DFT results

AlZnTi$_6$ in Pm$\bar{3}$
functional: DFT (r2SCAN)
volume: 16.3 Å^3/atom

NaLi3ZrSe4 in P-43m
functional: WC
hole effective mass m$_h$* harmonically averaged over directions: 1.624 m0
arithmetic mean of the Voigt and Reuss shear moduli: 6.13 GPa
Young's modulus (Voigt–Reuss–Hill average): 16.55 GPa
C$_{11}$: 36.63 GPa
C$_{12}$: 9.49 GPa

In4AlAs5 in R3m
functional: hybrid DFT (HSE06)
calculated energy gap: 0.71 eV

AgRhCa$_2$N in P4/mmm
functional: DFT (r2SCAN)
formation energy from the elements: -0.61 eV per atom

GaMn$_2$W in P4/mmm
functional: DFT (PBEsol)
net spin moment: 0.13 μ_B/atom

Se2S in C2, -0.5% biaxial strain in the (010) plane
functional: r2SCAN+rVV10
remark: doubtful: it relaxed to a cell whose proportions differ from the given one's by over 8%
strain energy E$_s$: 0.253 meV atom⁻¹
⟨σ$_∥$⟩ (tension positive): -0.311 GPa

RbCs$_2$AsF$_6$ in Fm$\bar{3}$m
functional: HSE12s+SOC
calculated min. direct gap: 5.973 eV

AuCaSrP in F$\bar{4}$3m
functional: DFT (PBEsol)
remark: doubtful
average high-frequency dielectric constant: 28.30
orientationally averaged refractive index in the long-wavelength limit: 5.320

Mg2AuAg in Fm-3m
functional: DFT (r2SCAN)
volume: 17.6 Å^3/atom

AuAl in Pnma
functional: DFT (LDA)
density of states N(E) averaged over approximately E$_F$ ± 0.2 eV: 0.230 states/eV per atom

Ga$_2$InCa in Cmcm
functional: DFT (PBEsol)
lowest Γ-point phonon frequency excluding acoustic modes (imaginary reported as negative): 64.10 1/cm

Ag$_5$Ba in F$\bar{4}$3m
functional: HISS
remark: without LO-TO splitting
highest optical phonon frequency at Γ: 180 1/cm

CaYSb in P4/nmm, on the lattice of CaScSb
functional: DFT (r2SCAN)
mean nearest-neighbour distance: 3.109 Å
average Y-site bond length (8 nearest neighbors): 3.159 Å

ordered InP$_{0.5}$As$_{0.25}$Sb$_{0.25}$ in R3m
functional: DFT (PBEsol)
B$_0$: 56 GPa

RbK2InCl4 in P2/m, +1.5% biaxial strain in the (001) plane
functional: DFT (LDA)
strain energy E$_s$: 0.971 meV atom⁻¹
⟨σ$_∥$⟩ (tension positive): 0.345 GPa

SbTe$_5$ in P2/m, (001)-plane biaxial strain: +3%, cell clamped out of plane
functional: revTPSS
density of states N(E) averaged over approximately E$_F$ ± 0.2 eV: 0.507 states/eV per atom

NiRh$_3$La$_2$ in R$\bar{3}$m
functional: PBEsol+DMFT
maximum long-time d-shell magnetic moment in the paramagnetic phase: 0.111 μ_B
highest instantaneous on-site magnetic moment of the d electrons: 1.222 μ_B
quasiparticle mass enhancement: 1.260

Al$_3$Ru$_2$Cd in P4/mmm
functional: PET-OMAD-S (machine-learned potential)
arithmetic mean of the Voigt and Reuss shear moduli: 75.82 GPa
Young's modulus (Voigt–Reuss–Hill average): 193.3 GPa
C$_{11}$: 261.7 GPa
C$_{12}$: 100.0 GPa
C$_{13}$: 105.3 GPa
C$_{33}$: 168.8 GPa

ZnIr$_2$V in P4/mmm
functional: DFT (r2SCAN)
formation energy from the elements: -0.46 eV per atom

CdMg3S4 in R3m, at 0.5 GPa
functional: SevenNet-0 (machine-learned potential)
volume: 23.7 Å^3/atom

ordered Hf$_{0.25}$Ti$_{0.25}$Zr$_{0.5}$S$_{0.5}$Se$_{1.5}$ in P1
functional: r2SCAN+D3(BJ)
volume: 23.9 Å^3/atom

CdCs$_2$Te$_2$ in Ibam, keeping the Fr$_2$CdTe$_2$ lattice
functional: DFT (r2SCAN)
lowest Γ-point phonon frequency excluding acoustic modes (imaginary reported as negative): 35.52 1/cm
average high-frequency dielectric constant: 4.227
orientationally averaged refractive index in the long-wavelength limit: 2.056

Zr6GaZn in P-6m2
functional: N12
volume: 20.2 Å^3/atom

GaCa$_3$O in Pm$\bar{3}$m, under biaxial strain of +0.8% in the (001) plane
functional: DFT (r2SCAN)
remark: doubtful
lowest Γ-point phonon frequency excluding acoustic modes (imaginary reported as negative): 104.0 1/cm